DFT results

GGA-PBEsol gives NaAg2BiBr3Cl3 [P1] a transverse speed of sound in a polycrystal of 1.058 km/s and an elastic Debye temperature of 117.8 K.
MACE-MPA-0 (machine-learned potential) gives orthorhombic SrCaSnO₄ [Pmc2₁] a formation energy of -2.6 eV per atom.
GGA-PBEsol gives La2NiZn [Amm2] (at 6 GPa) a density of states within about 0.2 eV of the Fermi level of 0.982 states/eV per atom and a mean Fermi velocity of 2.820 10⁵ m/s.
DFT-LDA gives trigonal Ca₃As₂ [P-3m1] a formation energy of -1.2 eV per atom.